Compound, Space group, Theory, Interband ε2 (3 eV), Interband ε2 (5 eV)
Sr₂PdAl₂, C2/c, r²SCAN, 7.9, 3.5